DFT results

Crystal; Case; Method; Remark; ΔE with respect to the energetically preferred structure of site symmetry mm2 [eV]; Mean radius R_1 of the first coordination shell of As [Å]; Distance of As from the ideal lattice position [Å]
Si3Ge (P-4m2) with As on 0.521% of the Si sites (1.9×10²⁰ cm⁻³); ordered alloy, periodic array of neutral dopants, site beside 2 Si and 2 Ge, at the undoped r2SCAN lattice, a competing form, moved to the site beside 4 Si, site symmetry -42m; r2SCAN meta-GGA; not checked against measurements; 0.04; 2.431; 0.00